First-principles data

formula	case	method	Ni 3d contribution to the orbital occupied by the extra electron at the optimized anion geometry [%]	Ni 4s contribution to the orbital occupied by the extra electron at the optimized anion geometry [%]	root-mean-square (RMS) radius of the orbital occupied by the extra electron in the geometry-optimized anion [angstrom]
gaseous Ni(OH)(hfac)	name: (hexafluoroacetylacetonato)(hydroxo)nickel	ωB97M-V//ωB97X-D3(BJ)	79	16	1.1